DFT results

- Al diffusion along the Σ17 (410)[001] symmetric tilt grain boundary in fcc Cu: DFT (r2SCAN) (remark: this method missed its lab check; may depend on the cell's width) diffusion barrier of the Al_CuV_Cu pair along [1-40] 1.02 eV, activation energy for migration of the Al interstitial or interstitialcy along [1-40] 1.32 eV